compound & space group & system & theory & remark & result & experiment \\
\hline
gaseous PtF5⁺ & - & triplet, cation of: platinum pentafluoride & ωB97X-D3(BJ) & - & shortest Pt–F bond length (central atom to ligand) 1.804 angstrom; longest Pt–F distance from the central atom to a ligand 1.839 angstrom; smallest ∠(F–Pt–F) 90 degrees; maximum bond angle θ(F-Pt-F) 178 degrees & - \\
α-quartz silicon dioxide & - & Si-site Zn ($\mathrm{Zn_{Si}}$), most stable configuration of each charge state & hybrid DFT (HSE06) & not checked against measurements & relaxation volume (charge state -1, electron reservoir at the VBM) 12.1 Å^3; relaxation volume for q = -1, E$_{F}$ at the CBM -4.7 Å^3 & - \\
cubic rocksalt (B1) Al$_{0.75}$Sc$_{0.25}$N doped with hafnium on 18.8% of the cation sites, charge-balanced by vacancies on 6.25% of the cation sites & - & 0 GPa, Al$_{24}$Sc$_{12}$Hf$_{9}$N$_{48}$ quasirandom supercell, single configuration & r2SCAN+rVV10 & this method missed its lab check & energy relative to the wurtzite phase -8.7 meV per formula unit & - \\
tetragonal Al$_{4}$Ca & I4/mmm & Ca-on-Al antisite ($\mathrm{Ca_{Al}}$), Al 4d site & PBEsol + defect scattering theory & not checked against measurements & orientationally averaged specific residual resistivity (dilute limit) 15.4 μΩ cm per at.% & - \\
gaseous SbOCl2 & - & name: dichlorooxoantimony & binary-encounter-Bethe (BEB) theory on Hartree-Fock orbitals with an ωB97M-V threshold & not checked against measurements & total EI cross section (12 eV) 0.182 Å²; total EI cross section (15 eV) 1.21 Å²; total EI cross section (20 eV) 3.79 Å²; total EI cross section (30 eV) 7.34 Å²; total EI cross section (50 eV) 10.2 Å²; total EI cross section (70 eV) 10.8 Å² & - \\
cubic platinum dialuminide & Fm$\bar{3}$m & O hopping between interstitial positions & PBEsol + harmonic transition-state theory on rescaled r2SCAN geometries and vibrations & not checked against measurements; a lower, broken-up form of the interstitial isn't counted & log10 of the diffusion coefficient in m²/s at 100 °C -9.1; log10 of the diffusion coefficient in m²/s at 400 °C -8.3; log10 of the diffusion coefficient in m²/s at 800 °C -7.9; apparent activation energy of the diffusion coefficient at 400 °C 0.14 eV; log10 D$_{0}$ (D$_{0}$ in m²/s, T = 400 °C) -7.2 & - \\
orthorhombic SrMg$_{2}$Pd & Cmcm & crystal structure from r2SCAN, cell edges a, c, b in order of increasing length & hybrid DFT (HSE06) & - & ρ₀λ product along a (constant mean free path approximation) 15.0 ×10⁻¹⁶ Ω m²; resistivity–mean free path product for transport along b, constant-λ approximation 25.6 ×10⁻¹⁶ Ω m²; ρ₀λ product along c (constant mean free path approximation) 11.6 ×10⁻¹⁶ Ω m²; ρ×λ figure of merit (constant mean free path, from the isotropic average of the conductivity tensor) 15.6 ×10⁻¹⁶ Ω m² & - \\
surface step H$_{2}$* + Cl* → HCl* + H* on an Ru(0001) slab carrying 6.9 preadsorbed Cl atoms per nm² & - & A = 1.02 nm² & optB88-vdW//rev-vdW-DF2 & the same calculation in rev-vdW-DF2 missed its lab check on clean surfaces' barriers; it binds differently on the clean surface; the clean surface's value is doubtful & transition-state energy relative to that on the clean surface, both referenced to the gas phase 1.13 eV & - \\
adlayer of SiCl on the Si termination of MnP-type RhSi(011) in the b < a < c setting & - & A = 1.58 nm² & rev-vdW-DF2 & - & electron work function at a surface coverage of 6.3 nm⁻² 5.36 eV; q$_{Bader}$ per adsorbate (average, 6.3 nm⁻²) 0.24 e; electron work function at a surface coverage of 7.6 nm⁻² 5.27 eV; q$_{Bader}$ per adsorbate (average, 7.6 nm⁻²) 0.15 e; electron work function at a surface coverage of 10.1 nm⁻² 5.39 eV; q$_{Bader}$ per adsorbate (average, 10.1 nm⁻²) 0.14 e & - \\
aluminum-doped HfO$_{2}$, monoclinic P21/c polymorph, 6.25% cation-site substitution, 1.56% of O sites vacant as compensation & - & lattice-matched to the polar phase's (001) plane under -3% biaxial strain, own minimum-energy orientation, cation disorder from a single Hf$_{30}$Al$_{2}$O$_{63}$ SQS & r2SCAN+rVV10 & - & average QTAIM atomic charge of Al 2.59 e; average QTAIM atomic charge of Hf 2.71 e; average QTAIM atomic charge of O -1.37 e & - \\
L12 Pd$_{3}$Sn & Pm$\bar{3}$m & - & DFT-PBEsol & - & lattice parameter a 3.974 angstrom & a = 3.978 Å (ordered Cu3Au type) \\
tin-doped In$_{2}$O$_{3}$ (Ia-3) containing 4.8×10²⁰ cm⁻³ of substitutional Sn_In (1.56% of that sublattice) & - & neutral dopant in a periodic supercell, site coordinated by 6 O, undoped r2SCAN lattice parameters, site symmetry -3, without SOC & LAK on r2SCAN geometries & not checked against measurements; another form is close in energy, and other methods may prefer it & Fermi energy measured from the bottom of the conduction band 0.812 eV & - \\
bond scission in adsorbed C$_{2}$H$_{6}$ to give 2 CH$_{3}$* on Ir(211) & - & - & RPBE//rev-vdW-DF2 & - & transition-state energy referenced to the vapor-phase reactant 1.81 eV & - \\
chlorine-passivated Si(100)-2×1 surface with one chlorine atom on each dimer atom & - & etch step (*Si)2SiCl2 + H2O(g) → (*Si)SiCl2(OH) + *SiH (H2O breaking the Si-Si back bond; once the site has reacted with 1 Cl2), in-plane cell area of 1.18 nm² & rev-vdW-DF2//r2SCAN+rVV10 & not checked against measurements; includes the strain of a crowded layer & reactant adsorption energy (negative if bound) -0.14 eV; reaction energy from separated reactants to product -1.38 eV & - \\
bare Pd(111) & - & Cl atom (bonded to 3 Pd of the surface) of the adsorbed product of the step MoO2Cl2 → MoO2Cl* + Cl*, coverage 0.95 per nm² & RPBE ΔSCF on r2SCAN+rVV10 geometries & its lab check passed, but had no case like this; the product may have lower forms & Cl 2p3/2 core-level binding energy relative to E$_{F}$ (calibrated against one experimental peak) 198.05 eV & - \\
reaction Al(N(CH3)2)(EtCp)* → Al(N(CH3)2)* + (EtCp)* on Al/Co-terminated CoAl(110) & - & - & RPBE//rev-vdW-DF2 & this method puts whole depositions too far uphill & energy of reaction with all species adsorbed separately -0.52 eV & - \\
cubic Al$_{2}$Y & Fd$\bar{3}$m & randomly located aluminum vacancy defects (V_Al), 5.9 defects per 100 lattice sites, i.e. 9% of the Al sublattice & DFT-PBEsol & - & root mean square deviation (RMSD) of atomic positions from the lattice sites 0.04 angstrom; largest principal strain against the perfect crystal at equal volume (in any cell, uncertain by up to 2 points) 0.5 % & - \\
hafnium-doped wurtzite Al$_{0.75}$Sc$_{0.25}$N (6.25% of the cation sites) with 2.08% compensating cation vacancies & - & (0001) epitaxial film, -3% biaxial strain, alloy modeled by one Al$_{32}$Sc$_{12}$Hf$_{3}$N$_{48}$ SQS & DFT (r2SCAN) & the same calculation in r2SCAN+rVV10 missed its lab check & electromechanical coupling factor kt² 8.9 % & - \\
reaction Mo(CH2CHCH2)Cp(CO)2* → Mo(CH2CHCH2)(CO)2* + (Cp)* on Mo(110) precovered with 1.7 (Cp) per nm² & - & A = 1.75 nm² & rev-vdW-DF2 & this method missed its lab check on clean surfaces' barriers; a lower path may have been missed; only an estimate, as no saddle converged; DFT didn't follow the whole path & transition-state energy referenced to the vapor-phase reactant -2.44 eV & - \\
Σ3 [1$\bar{1}$0](111) symmetric tilt grain boundary in fcc Cu & - & - & DFT (r2SCAN) & - & largest interstitial site radius, taken to the nearest atomic centre rather than the atom's surface 1.79 angstrom & - \\
gas-phase reaction MoOF4 + Si(OH)(NH2)3 → MoO(OSi(NH2)3)F3 + HF & - & second reactant: a molecular model of a silanol on nitride; surface modeled: silicon nitride & PW6B95-D3(BJ)//ωB97X-D3(BJ) (ωB97X-V for some structures) & not checked against measurements; the new group bends back onto the metal, which a surface may not allow & heat of reaction ΔH at 298 K -48.7 kJ mol⁻¹ & - \\
two-atom system of uncharged Te and W in free space & - & lowest unrestricted SCF solution located & scalar-relativistic LDA & unlike r2SCAN's & 2M_S at R = 0.45 Å 2; 2M_S at R = 1.6 Å 2; 2M_S at R = 1.8 Å 2; 2M_S at R = 2 Å 2; 2M_S at R = 2.2 Å 2; 2M_S at R = 2.4 Å 2 & - \\
a-In–Ga–Zn–O with cation ratio In:Ga:Zn = 3:1:1 & - & Ga atom (bonded to 5 O; 3.71 Å from the defect) at an O vacancy holding two H (charge +2; as one H on metal and a hydroxyl; the missing O was bonded to 3 In; nearest metals In at 1.8 Å, In at 2.5 Å, In at 2.7 Å, Zn at 3.3 Å and In at 3.5 Å) & HSE06 on r2SCAN geometries & such values missed their lab check; a learned potential made the glass & ⁷¹Ga QCC (C_Q) 13.0 MHz & - \\
ZB indium(III) phosphide & - & Be–H complex ($\mathrm{Be_{In}}$–$\mathrm{H_{i}}$), charge 0, C3v symmetry, local vibrational mode: the highest of 7 found about its light atoms, mainly a stretch of P-H & PBEsol at r2SCAN's lattice & further local modes may be missing & harmonic frequency calculated in the 64-atom host supercell with one k-point 2206 cm⁻¹ & - \\
TiN(001)/m-HfO$_{2}$(010)/TiN(001) stack & - & Hf atom (bonded to 5 O at 2.00 to 2.13 Å and 2 N at 2.19 to 2.62 Å; bonded to the added N; 2.7 Å into the monoclinic HfO2(010) from the electrode's outer plane) at interstitial N (2.1 Å into the monoclinic HfO2(010) from the electrode's outer plane) in a stack & LAK ΔSCF on r2SCAN geometries & atoms' shifts narrowly missed their lab check; one small model of the interface; the stack has a lower, rebuilt form; includes a wider rearrangement of the stack; atoms move off their sites; without the defect, a final state screened by an electron from the metal, up to 1 eV under the poorly screened one; a final state screened by an electron from the metal, up to 1 eV under the poorly screened one; the frozen core made Hf's shifts 21% too large in test molecules & defect-induced shift in the Hf 4f binding energy of the same atom 0.15 eV & - \\
monoclinic hafnium dioxide & - & Hf-site Mo ($\mathrm{Mo_{Hf}}$), μ$_{tot}$(q = +2) = 0 μB, μ$_{tot}$(q = +1) = 1 μB & DFT (r2SCAN) & the host also self-traps holes; such energies were too low in their lab check & vertical emission energy for radiative capture of a hole by the defect in charge state +1 0.63 eV; vertical absorption energy for exciting a valence band electron to the defect at charge +2 2.29 eV & - \\
single adsorbed ruthenium atom on (0001)-oriented cobalt strained 1.5% in biaxial tension & - & - & transition-state theory on RPBE & not checked against measurements; only a scale, as the barrier is under 3 kT & surface-diffusion hop rate per path, lowest-barrier direction, 250 °C 1.4e+11 s⁻¹; surface-diffusion hop rate per path, lowest-barrier direction, 400 °C 2.6e+11 s⁻¹ & - \\
orthorhombic La$_{3}$Sn$_{7}$ & Cmmm & crystal structure from r2SCAN, cell edges a, c, b in order of increasing length & PBEsol + Boltzmann transport with a constant mean free path & the same calculation in r2SCAN missed its lab check & ordinary R$_{H}$ (B ∥ a, B → 0, 295 K) 2.51 ×10⁻¹⁰ m³/C; ordinary R$_{H}$ (B ∥ b, B → 0, 295 K) -7.01 ×10⁻¹⁰ m³/C; weak-field ordinary Hall constant at 295 K for a c-axis field (positive if hole-like) 10.2 ×10⁻¹⁰ m³/C; directionally averaged low-field Hall coefficient R$_{0}$ at T = 295 K 1.89 ×10⁻¹⁰ m³/C & - \\
yttrium-doped wurtzite Ga$_{0.75}$Sc$_{0.25}$N (4.17% of cation sites) & - & 0 GPa, Ga$_{34}$Sc$_{12}$Y$_{2}$N$_{48}$ quasirandom supercell, single configuration & hybrid DFT (HSE06) & not checked against measurements & longitudinal bulk acoustic wave velocity along the c axis, open circuit 7.18 km s⁻¹ & - \\
gaseous Mo(NH2)4 & - & name: tetraamidomolybdenum & B2GP-PLYP-D3(BJ)//ωB97X-D3(BJ) & not checked against measurements & vertical IP 5.83 eV; adiabatic ionisation energy 5.74 eV & - \\
wurtzite zinc(II) oxide & - & interstitial Zn ($\mathrm{Zn_{i}}$), most stable configuration of each charge state & DFT (r2SCAN) & not checked against measurements & relaxation volume (charge state +2, electron reservoir at the VBM) 14.5 Å^3; relaxation volume for q = +2, E$_{F}$ at the CBM 17.8 Å^3; gradient of formation energy against tensile biaxial strain, (001) plane, charge +2, p-type limit (E$_{F}$ at VBM) -187 meV/%; dE_f/dε (uniaxial stress ∥ [100], tensile ε > 0, q = +2, E$_{F}$ = E$_{VBM}$) -49 meV/% & - \\
amorphous InGaZnO$_{4}$ with one O atom replaced by N & - & Fermi energy at the conduction band edge, ½N$_{2}$ and ½O$_{2}$ reference states, O site formerly bound to Ga (1.82 Å), Zn (2.01 Å), In (2.11 Å) & DFT (r2SCAN) & a learned potential made the glass; not checked against measurements, and a related check on crystals missed; one site in one model & defect formation energy E^f[X^q] for q = +1 5.20 eV; defect formation energy E^f[X^q] for q = -1 3.64 eV & - \\